DFT results

Task: estimate the r2SCAN ΔSCF on r2SCAN+rVV10 geometries result for an In atom (in C2H6In; bonded to 2 C, and to 3 Rh of the surface) of the adsorbed product of the step InMe3 → InMe2* + Me* on bare Rh(111) (coverage 1.01 per nm²) (remark: its lab check passed, but had no case like this; its calibration, in a metal, may not carry over; the product may have lower forms).
Answer: BE(In 3d5/2) relative to the Fermi edge with single-line experimental calibration 443.32 eV